## Zn3P2S8 in P-4n2, (111) slab
r2SCAN meta-GGA results
ionisation energy: 6.09 eV

## BeWO4 (beryllium tungstate) in P6422, (10-12) slab
r2SCAN meta-GGA results
ionisation energy: 7.92 eV

## CoRuSbTe3 in P21, (001) slab, spin polarisation off
r²SCAN+rVV10 results
ionisation energy: 4.98 eV

## HfTa2Co2CuInSn2 in Imm2, (110) surface, no spin
r2SCAN meta-GGA results
ionisation energy: 4.14 eV

## cubic potassium niobium oxide, (211) slab
r2SCAN meta-GGA results
ionisation energy: 6.43 eV

## PbB2O4 (lead metaborate) in P2/c, (10-1) slab
r2SCAN meta-GGA results
ionisation energy: 5.20 eV

## CuZnSi3N5 in P21, (101) surface
r2SCAN meta-GGA results
ionisation energy: 5.03 eV

## Y3TaO7 in Cmcm, (011) surface
r2SCAN meta-GGA results
ionisation energy: 6.08 eV

## BeSc2Te4 in Pnma, (101) slab
r²SCAN+rVV10 results
ionisation energy: 5.17 eV

## Al12O17 in P63mc, (10-10) slab
r2SCAN meta-GGA results
ionisation energy: 4.48 eV

## GeMoO4 in P21212, (101) surface
r²SCAN+U results
ionisation energy: 6.26 eV

## CaCO3 (calcium carbonate) in R3m, (11-20) slab
r2SCAN meta-GGA results
ionisation energy: 6.43 eV

## Li5TiN3 in Imm2, (010) slab
r2SCAN meta-GGA results
ionisation energy: 3.62 eV

## Li4MoO5 in P-1, (010) slab
r2SCAN meta-GGA results
ionisation energy: 5.87 eV

## Ni3Ta7O20 in Cmmm, (100) surface
r2SCAN meta-GGA results
ionisation energy: 5.12 eV

## Cs4Mg3Cd3Te8 in I222, (001) slab
r²SCAN+rVV10 results
ionisation energy: 3.28 eV